| compound | symmetry | case | theory | step in an electron's potential energy across the fault (going towards the cation face) [eV] |
|---|---|---|---|---|
| SiC | P6₃mc, #186 | single Shockley fault with Zhdanov notation (2,4) on (0001), 6H polytype, stacking in Zhdanov notation, counted towards the silicon face | HSE06 on r2SCAN geometries | 0.000 |